With DFT (r2SCAN), we obtain for FeCo (Pm-3m) (on the lattice of FePd) (remark: doubtful) an average electron speed at the Fermi level of 7.586 10⁵ m/s and a spin polarization near E_F of 27.59 %.